Simulation summary

In₂BSbAs₂ in Imm2, no. 44 by GGA-PBEsol => bulk modulus 64 GPa
ordered Ge₂.₅Si₀.₅N₄ in Pm, no. 6 by PET-MAD-S 1.6 (machine-learned potential) => volume 12.0 Å³/atom
WMoN2 in Cc by r2SCAN meta-GGA => volume 10.2 Å³/atom
AuCu3-type MgPd₃ by GGA-PBE (remark: doubtful) => density of states within about 0.2 eV of the Fermi level 0.980 states/eV per atom